First-principles data

AlCd [R$\bar{3}$m] / LDA / bulk modulus K 72 GPa